Computed values

Within SevenNet-0 (machine-learned potential), PdPt2Al in P4/mmm is found to have a volume per atom of 15.1 Å3/atom. Within GGA-PBEsol, CrAl<sub>12</sub> in Im-3, No. 204 is found to have an a-axis lattice constant of 7.458 Å, a crystal density of 3.009 g/cc and a ⟨d<sub>NN</sub>⟩ of 2.657 Å. C<sub>10</sub>H<sub>8</sub>As<sub>3</sub>O<sub>6</sub>Ta in C2, No. 5 was studied in rVV10, where its theoretical band gap E<sub>g</sub> equals 1.54 eV. Sr3Zn3SeTeS4 in C2 was studied in DSH, where its theoretical direct gap E<sub>g</sub>,dir equals 2.418 eV. Within SevenNet-l3i5 (machine-learned potential), CoNi<sub>3</sub>GeSi<sub>3</sub> in R3, No. 146 (+3% biaxial strain in the (0001) plane) is found to have a volume per atom of 12.1 Å3/atom. CoNi<sub>6</sub>AgAl<sub>8</sub> in Cmmm, No. 65 was studied in GGA-PBEsol, where its near-Fermi-level density of states (DOS, window half-width ≈ 0.4 eV) equals 0.435 states/eV per atom, its spin polarization near the Fermi level equals -2.14 % and its highest spin moment of any atom equals 0.344 μB. Ni5GaP in P4/mmm (-0.8% biaxial strain in the (100) plane) was studied in PET-OMat-S (machine-learned potential), where its volume per atom equals 11.5 Å3/atom. Within r²SCAN, Sr<sub>2</sub>Pt<sub>3</sub>AuGa<sub>4</sub> in P-4m2, No. 115 is found to have a crystal density of 10.14 g/cc, a ⟨d<sub>NN</sub>⟩ of 2.704 Å, an a-axis lattice constant of 4.482 Å, a length of lattice vector c of 10.07 Å and an average Ga-site bond length (first coordination sphere) of 2.566 Å. HfReS2Se2 in P-3m1 was studied in r2SCAN+rVV10, where its near-Fermi-level density of states (DOS, window half-width ≈ 0.2 eV) equals 0.602 states/eV per atom, its spin polarization near the Fermi level equals 43.46 % and its highest spin moment of any atom equals 1.406 μB. pyrite-type PbO<sub>2</sub> was studied in HSEsol, where its theoretical band gap E<sub>g</sub> equals 0.00 eV. Measurements on PbO2 (β, P42/mnm) find an optical gap of 1.7 eV. Within RS-DDH, AlB<sub>4</sub>N<sub>5</sub> in I-4m2, No. 119 (-1.5% biaxial strain in the (100) plane) is found to have a theoretical band gap E<sub>g</sub> of 5.25 eV. Within optPBE-vdW, La<sub>3</sub>S<sub>4</sub> in R-3m, No. 166 is found to have a ΔH<sub>f</sub> of -2.24 eV/atom. Measurements on La3S4 (I-43d) find a formation enthalpy of -401 kcal/mol, or -2.48 eV/atom (298 K). Within r2SCAN+rVV10, Mo3TiTe8 in C2/m is found to have a near-Fermi-level density of states (DOS, window half-width ≈ 0.4 eV) of 0.461 states/eV per atom. Within BEEF-vdW, Rb<sub>3</sub>KCu<sub>2</sub>As<sub>2</sub> in Pm, No. 6 is found to have an electron band mass of 0.26 m_0. Within GGA-PBEsol, CaY<sub>2</sub>ZrO<sub>6</sub> in R3, No. 146 is found to have an electron band mass of 0.66 m_0. Within MACE-MPA-0+D3(BJ) (machine-learned potential), SnS<sub>2</sub> in P4<sub>2</sub>/nmc, No. 137 is found to have a B<sub>0</sub> of 29 GPa. Experimentally, SnS2 (berndtite, P-3m1) has a bulk modulus of 29 GPa (single crystal, isothermal, linear P-V fit to 5 GPa, static compression).